Simulation summary

With HSE06, we obtain for Hf3TiN4 (#123) a formation energy per atom of -1.8 eV atom⁻¹.